Calculated properties

Crystal	Space group	Theory	Remark	Result
AcO(N3)	P4/nmm	r2SCANh	-	V/N 15.5 Å3/atom
Cs2KFeF6	Fm-3m	r2SCAN+U	the magnetic order is undecided	net spin moment 0.50 μB/atom
FeB₂O₃F₂	No. 5	r2SCAN+U	-	highest magnetic moment on any atom 3.54 μ_B; μ_0M 0.00 T; energy gain of the FM state over the most stable alternative spin configuration -2 meV per magnetic atom
(S₂Cl₃)₂(SO₄)	No. 5	r2SCAN+D4	-	crystallographic density D_x 2.17 g/cm^3; energy relative to competing phases 175 meV per atom